## Hf₃OTa in Pm-3m, uniaxial strain ε = +1.5% along [110]
HSE06 results
lowest ω_opt(Γ) (< 0 if imaginary): 109.5 cm-1

## Cu₂SrTe₂ in I4/mmm
HSE12s+SOC results
lowest ω_opt(Γ) (< 0 if imaginary): 51.03 cm-1

## Ba₂Ga₃Si in P6/mmm, (11-20)-plane biaxial strain: -2%
r2SCAN results
lowest ω_opt(Γ) (< 0 if imaginary): 64.22 cm-1

## Y2TeH4 in R-3m, on the lattice of La2TeH4
r2SCAN results
lowest ω_opt(Γ) (< 0 if imaginary): 55.57 cm-1

## lithium sulphide (Li₂S) in Pnma, (100)-plane biaxial strain: -1.5%, cell clamped out of plane
r2SCAN results
lowest ω_opt(Γ) (< 0 if imaginary): 95.42 cm-1
orientationally averaged electronic relative permittivity εr,∞: 4.124
zero-frequency electronic refractive index (directional average): 2.031

## GaAl3BAs5 in R3m, +1.5% biaxial strain in the (0001) plane
PBEsol results
lowest ω_opt(Γ) (< 0 if imaginary): 46.75 cm-1

## CoPdNi2 in R3m
PET-OMat-S (machine-learned potential) results
lowest ω_opt(Γ) (< 0 if imaginary): 77.40 cm-1

## HLaS in P6₃/mmc
r2SCAN results
lowest ω_opt(Γ) (< 0 if imaginary): 95.23 cm-1

## cobalt distannide (CoSn₂) in Fm-3m, (001)-plane biaxial strain: +1%, cell clamped out of plane
r2SCAN results
lowest ω_opt(Γ) (< 0 if imaginary): 138.7 cm-1

## GePd₃Si₂Ti₃ in P-62m
PBEsol results
lowest ω_opt(Γ) (< 0 if imaginary): 101.5 cm-1

## BeCa₂O₃ in Imm2
r2SCAN results
remark: doubtful: two programs disagree under PBEsol
lowest ω_opt(Γ) (< 0 if imaginary): -178.3 cm-1

## Mg₂PdPtSi₄Sr₂ in C222, (100)-plane biaxial strain: +0.75%
PBEsol results
lowest ω_opt(Γ) (< 0 if imaginary): 84.26 cm-1